When zinc-blende MgS (T/K = 600) is calculated with r2SCAN, the cubic anharmonicity of the forces at classical thermal amplitudes as a percentage of the harmonic term is 30, the 4ph percentage of the scattering rate of heat-carrying modes is 22 and the percentage of lattice thermal conductivity from wave-like tunnelling is 1.

We ran r2SCAN+SOC on holes in CaScO(BO$_{3}$) (space group Pnma) and found that its S at carrier concentration 1e+18 cm⁻³ and T = 300 K is 645 uV/K, its S at carrier concentration 1e+19 cm⁻³ and T = 300 K is 447 uV/K, its S at carrier concentration 1e+20 cm⁻³ and T = 300 K is 255 uV/K and its S at carrier concentration 1e+21 cm⁻³ and T = 300 K is 89 uV/K.

We ran r2SCAN on ZnTaNbO$_{6}$ (space group P2$_{1}$2$_{1}$2) (T/K = 300) and found that its median mean free path of heat carriers is 28 nm, its median group velocity of heat-carrying phonons is 2.7 km s⁻¹ and its κ-weighted median phonon relaxation time is 7.7 ps.

When monoclinic Ca$_{2}$Nb$_{2}$O$_{7}$ is calculated with r2SCAN, the maximum thickness-shear electromechanical coupling coefficient k² is 1.8 % and the maximum effective transverse piezoelectric coefficient e$_{31}$,f is 0.87 C/m2.

We ran r2SCAN on Y$_{2}$Zr$_{8}$O$_{19}$ (space group P-4m2) and found that its volume is 11.8 Å³/atom.

When CrWO$_{3}$ (space group P2$_{1}$/c) (T/K = 300) is calculated with r2SCAN+U, the wavenumber below which modes carry 50% of the heat in a polycrystal with 100 nm grains is 80 cm-1 and the wavenumber below which modes carry 90% of the heat in a polycrystal with 100 nm grains is 154 cm-1.

When conduction-band electrons in 3R-CuInO$_{2}$ is calculated with PBEsol on HSE06 bands, the conductivity effective mass m*$_{a}$ (300 K) is 0.44 m_0 and the inertial (conductivity) effective mass parallel to c at 300 K is 0.53 m_0.

We ran r2SCAN+rVV10 on Ag$_{3}$Bi$_{3}$MnSe$_{8}$ (space group R-3m) and found that its average vibrational frequency of the silver atoms is 78 cm-1, its average vibrational frequency of the bismuth atoms is 73 cm-1, its average vibrational frequency of the manganese atoms is 173 cm-1 and its average vibrational frequency of the selenium atoms is 114 cm-1.